DFT results

We ran GW (G₀W₀@PBE) on cinnabar (HgS) (space group P3221) (-2.25% biaxial strain in the (10-10) plane, other dimensions held) and found that its calculated band gap is 1.7 eV. When unstrained HgS (cinnabar (alpha), P3121) is measured, the band gap is 2.1 eV (direct).
When AlIn₇N₈ (space group Pm, No. 6) is calculated with GFN1-xTB (tight binding) (remark: without LO-TO splitting), the top optical phonon is 477 cm-1.
When In4P3As (space group Amm2) is calculated with SevenNet-l3i5 (machine-learned potential), the energy of formation is -0.2 eV/atom.
When Ga₅P₂As₃ (space group R3m, No. 160) is calculated with PBE+D3, the volume is 22 Å³/atom.
When CuSiN2 (space group P-6m2) is calculated with LDA, the density of states within about 0.2 eV of the Fermi level is 0.254 states/eV per atom and the mean Fermi velocity is 5.827 10⁵ m/s.
When A-type yttrium oxide is calculated with PBE, the bulk modulus is 140 GPa. Experiment gives Y2O3 (cubic, Ia-3) a bulk modulus of 150 GPa.
When SnVS₄ (space group P3m1, No. 156) (-2.25% biaxial strain in the (0001) plane) is calculated with PBE+D3(BJ), the largest spin moment on one atom is 1.046 μB, the energy relative to the unstrained cell is 11.40 meV/atom and the mean in-plane stress, positive in tension is -4.101 GPa.
When Pd₂GeSi (space group P4/mmm, No. 123) (at 8 GPa) is calculated with PBE, the density of states within about 0.2 eV of the Fermi level is 0.456 states/eV per atom and the mean Fermi velocity is 7.094 10⁵ m/s.
We ran PET-OMAD-S (machine-learned potential) on TiHf₃N₄ (space group Pm3̄m, No. 221) (+3% biaxial strain in the (001) plane) and found that its energy relative to the unstrained cell is 33.71 meV/atom and its mean in-plane stress, positive in tension is 15.57 GPa.
We ran PBE on Al₃P₂As (space group P3m1, No. 156) (+1.6% biaxial strain in the (0001) plane) and found that its lowest optical phonon at the zone centre (negative if imaginary) is 80.05 cm⁻¹ and its mean electronic relative permittivity is 8.668.
We ran rVV10 on Pb2SiN2Cl2 (space group C2/m) and found that its hole mass (harmonic mean over directions) is 1.300 m_e.
When Mo (space group Im-3m) is calculated with r2SCAN, the elastic constant C44 is 107.0 GPa. Experiment gives Mo (Im-3m) a C44 of 110 GPa (bcc, single crystal, 298 K).
We ran PBEsol+D3(BJ) on Al₄Se₃S (space group P3m1, No. 156) and found that its mean electron mass is 0.78 m_e.
We ran PBE+D3 on rutile tin dioxide and found that its mean electron mass is 0.17 m_e. Experimentally, SnO2 (P42/mnm) has an electron mass of 0.3 m_e (density-of-states).
When TlGaTeSe (space group Amm2) is calculated with PBEsol, the energy of formation is -0.4 eV/atom.
When VTi₂HfO₈ (space group Cm, No. 8) (+3% biaxial strain in the (001) plane, other dimensions held) is calculated with PBE, the net moment is 0.1 μB/atom.
When NbPtS2Se2 (space group C2/m) is calculated with MACE-MPA-0 (machine-learned potential) (remark: doubtful: it includes the strain energy of another functional's geometry), the energy of formation is -0.5 eV/atom.
When MnCrSb₂ (space group Pnnm, No. 58) (on the lattice of CrMnAs2) is calculated with PBEsol, the net moment is 1.0 μB/atom.
When cotunnite-type strontium hydride (space group Pnma, No. 62) is calculated with r2SCAN, the shear modulus (Hill average) is 26.67 GPa, the Young's modulus (Hill average) is 65.35 GPa, the Poisson's ratio (Hill average) is 0.225, the longitudinal speed of sound in a polycrystal is 4.745 km/s and the transverse speed of sound in a polycrystal is 2.825 km/s.
When Zn₅MgO₆ (space group Cm, No. 8) (+1.6% biaxial strain in the (001) plane, other dimensions held) is calculated with LDA, the calculated smallest direct gap is 0.976 eV.
When CuNiV (space group Imm2, No. 44) (+3% uniaxial strain along [001], other dimensions held) is calculated with PBEsol, the mean distance to the nearest neighbour is 2.503 Å, the shortest distance from Ni to its first shell of neighbours is 2.503 Å and the longest distance from Ni to its first shell of neighbours is 2.609 Å.
When CoFe₂Bi₃O₉ (space group C2/m, No. 12) is calculated with PBE+U, the volume is 13 Å³/atom.
When Zn₂SrSb₂ (space group P3̄m1, No. 164) is calculated with PBE+D3(BJ), the density of states within about 0.2 eV of the Fermi level is 0.040 states/eV per atom.
When PtW (space group P4/mmm, No. 123) (-1.5% uniaxial strain along [110]) is calculated with PBE, the volume is 16 Å³/atom.
When InGa3N2Sb2 (space group R3m) is calculated with PET-MAD-S 1.6 (machine-learned potential) (remark: without LO-TO splitting), the top optical phonon is 608 cm-1.
When FeHfSi (space group Pnma, No. 62) is calculated with PBE, the largest spin moment on one atom is 0.000 μB.
We ran vdW-DF-C09 on CdI2-type platinum diselenide (+1.2% biaxial strain in the (0001) plane) and found that its lowest optical phonon at the zone centre (negative if imaginary) is 161.4 cm⁻¹.
When Cr2CoGa (space group Fm-3m) (at 1.5 GPa) is calculated with RPBE, the volume is 13 Å³/atom.
When BiSbSe₂Te (space group R3m, No. 160) is calculated with LDA, the lowest optical phonon at the zone centre (negative if imaginary) is 49.05 cm⁻¹.
When C15 BiAu₂ (at 1.5 GPa) is calculated with TPSS, the density of states within about 0.2 eV of the Fermi level is 0.223 states/eV per atom.
We ran PBEsol on IrPtNi2Si4 (space group Pm) and found that its mean distance from the Pt site to its 10 nearest neighbours is 2.599 Å.
We ran PBEsol on Ge₃Si (space group P3m1, No. 156) and found that its volume is 22 Å³/atom.